Calculated properties

Pt (Fm-3m), free-standing 1.13 nm thick (111) film, 5 atomic layers, with 7.5 H atoms/nm² adsorbed in an ordered layer on the top face, 300 K, current along [1-21]; r2SCAN on rescaled PBEsol geometries (remark: not checked against measurements); ballistic conductance per width: 24.0 G₀/nm; ballistic conductance per cross-sectional area: 1.63 ×10¹⁵ S/m²; ratio to the bulk's ballistic conductance per area: 0.793; ratio to the bulk's conductivity (at the same constant relaxation time): 0.572; ratio to the clean film's ballistic conductance (along the same crystal direction): 0.918
HfSi<sub>2</sub> (Cmcm), free-standing (001) slab, 0.55 nm thick,, 3 atomic layers thick, [100] transport direction, T = 300 K; PBEsol + non-self-consistent spin-orbit coupling on rescaled r2SCAN geometries (remark: not checked against measurements); ballistic conductance per width: 5.33 G₀/nm; ballistic conductance per cross-sectional area: 0.762 ×10¹⁵ S/m²; ratio to the bulk's ballistic conductance per area: 2.06; ratio to the bulk's conductivity (at the same constant relaxation time): 1.75
ZrSi<sub>2</sub> (Cmcm), free-standing (001) slab, 1.1 nm thick,, 6 atomic layers thick, [1-10] transport direction, T = 300 K; PBEsol on rescaled r2SCAN geometries (remark: not checked against measurements); ballistic conductance per width (Fermi level shifted by -0.2 eV): 5.24 G₀/nm; ballistic conductance per width (Fermi level shifted by -0.1 eV): 4.50 G₀/nm; ballistic conductance per width (Fermi level shifted by +0.1 eV): 3.94 G₀/nm; ballistic conductance per width (Fermi level shifted by +0.2 eV): 3.43 G₀/nm